Compound; Space group; Case; Functional; Remark; Result
SrPt4Ga2(001) surface; P4_2/mnm; 6.0 Å thick; optB88-vdW; -; mean density of states in a window of roughly ±0.2 eV centred on EF 0.520 states/eV per atom
Cu2HgSiSTe3; Cm; As_Te (site 1 of 2), substitution level 1/12; r2SCAN; -; "a 8.462 Å; lattice parameter b 8.425 Å; unit-cell parameter c 7.059 Å; average bond length at the dopant site (4 nearest neighbors) 2.434 Å; per-atom volume change ΔV/V0 -1.405 %"
pyrite IrO2; -; As_Ir, substitution level 1/16; HSE06; -; mean density of states in a window of roughly ±0.4 eV centred on EF 0.416 states/eV per atom
Au3Ga2Al(001) surface; Pmmn; 5.2 Å thick; r2SCAN; doubtful; workfunction 4.49 eV
NbCo6Al5; Cmmm; neutral V_Co (next to 6 Al, 6 Co and 2 Nb), relative to the pure elements, supercell of 36 atoms; r2SCAN; doubtful: it includes the strain energy of another functional's geometry; E_form 1.37 eV
Po6Bi5AsSe3; Cm; -; r²SCAN+D3(BJ); doubtful: the gap is so narrow that the bands may be crossed or inverted; computed energy band gap 0.14 eV
TaCo2; Fd-3m; Cr_Co, substitution level 1/16; PBEsol; -; "mean density of states in a window of roughly ±0.4 eV centred on EF 1.367 states/eV per atom; spin polarization near the Fermi level -2.24 %"
Nb4AuSiC2(11-20) surface; P-6m2; 6.3 Å thick; PBEsol; -; mean density of states in a window of roughly ±0.2 eV centred on EF 0.565 states/eV per atom
PdNi7; R-3m; -; PET-OMat-S (machine-learned potential); -; E_form 0.05 eV/atom
MnPt2Pd6; C2/m; -; HISS; not the ground state; "mean density of states in a window of roughly ±0.4 eV centred on EF 0.410 states/eV per atom; spin polarization near the Fermi level -52.55 %; maximum site-projected spin moment 4.460 Bohr magnetons"
Ru5Ir(10-10) surface; P-62m; 16.2 Å thick; HSE06; -; workfunction 4.38 eV
Cu2SnP2(10-11) surface; P-3m1; 8.8 Å thick; HISS; -; mean density of states in a window of roughly ±0.2 eV centred on EF 0.298 states/eV per atom
Sr2MgZn(110) surface; Fm-3m; 11.2 Å thick; r2SCAN; -; "mean nearest-neighbour (NN) spacing 3.293 Å; distance between the top and bottom atomic planes of the slab 8.782 Å; minimum interatomic distance 3.184 Å"
Rh8Pt3; C2/m; -; HSE12s; -; mean density of states in a window of roughly ±0.4 eV centred on EF 1.036 states/eV per atom
Ba9In4; I4/m; -; r2SCAN; -; E_form -0.40 eV/atom
Hf3Te2; I4/mmm; 2D sheet, 3-layer slab; HSE06+D3(BJ); -; workfunction 4.02 eV
SbAlTe3; P-1; (001) surface, 21.5 Å film; revTPSS; -; workfunction 4.25 eV
Sc7Ga5Ge6O30; P1; -; AM05; doubtful; mh* (harmonic average over directions) 3.163 m₀
SnCr2Te4; I41/amd; neutral Te-on-Cr antisite, 28-atom cell, from the pure elements; AM05; doubtful: it includes the strain energy of another functional's geometry; E_form 0.70 eV
Pd7Cu5; -; slab model of the (100) surface, ~7 Å slab cut parallel to {10-10} of the hexagonal parent structure, with Li occupying the outermost Cu sites; HSE06; -; workfunction 4.25 eV
Ge8S3Se4Te; Pm; neutral Se-on-S antisite (site 3 of 3), 32-atom cell; r²SCAN+rVV10; -; "computed largest energy gap near the Fermi level 0.969 eV; computed occupied-unoccupied gap 0.969 eV"
Nb2CN; P-6m2; -; PET-MAD-S 1.6 (machine-learned potential); -; cell volume per atom 11.0 Å³ per atom
KAuCl4; P2_1/c; Co_Au (site 1 of 2), substitution level 1/4; PBEsol; -; "a 8.590 Å; lattice parameter b 6.347 Å; unit-cell parameter c 12.08 Å; average bond length at the dopant site (4 nearest neighbors) 2.185 Å; per-atom volume change ΔV/V0 -2.483 %"
CoNi5Cu4; P4/mmm; -; r2SCAN; -; E_form 0.05 eV/atom